galena (PbS) (space group Fm-3m); DFT-r2SCAN; shear modulus 32 GPa; elastic modulus (E) 81 GPa [expt.: shear modulus = 31.9 GPa (galena, 298 K, Voigt-Reuss-Hill average), Young's modulus = 70.2 GPa (300 K, ultrasonic pulse-echo)]
CuBSeS (space group I2_12_12_1, No. 24); DFT-r2SCAN; volume per atom 15.4 Å³ per atom
FeNi4 (space group I4/m); DFT-r2SCAN; shear modulus 94 GPa; elastic modulus (E) 245 GPa
Hf4Fe4Ge7 (space group I4/mmm); r2SCAN with spin-orbit coupling in second variation; MAE per unit volume K from r2SCAN 2.455 MJ/m³; magnetocrystalline anisotropy energy per magnetic atom (r2SCAN) 0.882 meV; r2SCAN m_orb at the site with the largest local moment 0.087 μB
BeTa4B3 (space group Amm2, No. 38); DFT-r2SCAN; shear modulus 215 GPa; elastic modulus (E) 512 GPa
Al2Si2O7 (space group C2/c), (11-1) surface; DFT-r2SCAN; ionization potential 8.33 eV
Co4Fe3 (space group I4/mmm, No. 139), (001) facet; DFT-r2SCAN; work function Φ 4.03 eV
Cu2NiSiO5 (space group C2/m); DFT-r2SCAN; maximum local magnetic moment 1.66 μB; magnetisation μ0M 0.00 T; ferromagnetic stabilization energy relative to the lowest competing magnetic order -10 meV per magnetic atom